We ran HSE06 on r2SCAN geometries on an O atom (bonded to 1 In, 1 Ga and 1 Zn; 2.76 Å from the defect) at interstitial H (charge -1; as a hydroxyl; nearest metals Zn at 2.5 Å, Ga at 2.5 Å, In at 2.6 Å, In at 2.7 Å and Zn at 3.0 Å) in amorphous InGaZnO4 with a low mass density of 5.24 g cm⁻³ (remark: such values missed their lab check; a learned potential made the glass; metals trap two of the electrons, and in HSE06 such forms are almost never as stable as charge +1; includes a lasting rearrangement of the glass; the sign means little, as η is near 1) and found that its NQCC C_Q for ¹⁷O is -6.22 MHz.
When Zr at the Si position (Zr_Si) in alpha-quartz SiO2 (space group No. 154) (charge -1, spin 1/2, about C2 symmetry, nucleus: O with 2 Si at 1.61 to 1.62 Å, 3.52 Å from the atom with the most spin, mean of 2 alike) is calculated with r2SCAN on HSE06 geometries (remark: a lower, rearranged state exists), the ¹⁷O quadrupole coupling constant is -5.26 MHz and the Voronoi spin population of the atom is 0.018 electrons.
We ran harmonic transition-state theory on rev-vdW-DF2 on cyclo[C(C(CH2)(CH3))CHCHC(CH3)CHCH]* → cyclo[C(C(CH)(CH3))CHCHC(CH3)CHCH]* + H* on Ru(0001) (remark: this method missed its lab check on barriers) and found that its log10 of the forward rate constant in s⁻¹ at 200 °C is 9.6, its log10 of the forward rate constant in s⁻¹ at 300 °C is 10.2, its log10 of the forward rate constant in s⁻¹ at 400 °C is 10.7, its 300 °C reverse rate constant per site at unit coverages, log10(k/s⁻¹) is 7.3 and its log10 of the reaction probability per gas-surface collision at 300 °C is 0.0.
When Si at the Σ3 (112)[1-10] symmetric tilt grain boundary (coherent twin) in bcc Mo (substitutional at Mo site, 2.74 solute atoms/nm²) is calculated with PBEsol + Landauer transport (remark: the same calculation in r2SCAN missed its lab check on pure metals' clean boundaries; may not be converged), the change in specific resistance relative to the clean grain boundary is 0.256 fΩ m², the specific resistance is 0.905 fΩ m², the mean reflection coefficient for electrons is 52.9 % and the Landauer–Büttiker conductance per unit area is 0.5842 ×10¹⁵ S/m².
When SiH(NMe2)3 adsorbed on Si(100)-(2×1), with one Cl on each dimer atom (non-dissociative adsorption, θ = 0.85 nm⁻²) is calculated with HSE06-D3//r2SCAN+rVV10 (remark: not checked against measurements; the gap nearly closes, so it's sensitive to the cell and method), the E_ads (negative for stable adsorption) is -0.55 eV.
When F on O's site next to interstitial H in monoclinic HfO2 (space group P21/c) (charge -2, on the O site with 4 Hf at 2.14 to 2.25 Å, atom: F with 3 Hf at 2.09 to 2.33 Å and 6 O at 2.39 to 2.69 Å, part of the defect) is calculated with r2SCAN ΔSCF (remark: such values missed their lab check, which had only other elements), the F 1s binding energy minus that of fluorine substituting for oxygen in charge state +1 is -2.08 eV, the initial-state contribution to the F 1s core-level shift relative to substitutional F on the O site in charge state +1 is -1.72 eV and the final-state screening term in ΔEB(F 1s) relative to F_O(q = +1) is -0.36 eV.
When the reaction Ti(cyclo[CCHCHCHCH])(N(CH3)2)3* → Ti(N(CH3)2)3* + cyclo[CCHCHCHCH]* on N/Ti-terminated TiN(100) is calculated with harmonic transition-state theory on r2SCAN+rVV10//rev-vdW-DF2 (remark: the same calculation in rev-vdW-DF2 missed its lab check on barriers; no saddle, and the path may rise further), the log10 of the forward rate constant in s⁻¹ at 200 °C is 4.2, the log10 of the forward rate constant in s⁻¹ at 300 °C is 5.7, the log10 of the forward rate constant in s⁻¹ at 400 °C is 6.7 and the 300 °C reverse rate constant per site at unit coverages, log10(k/s⁻¹) is 12.8.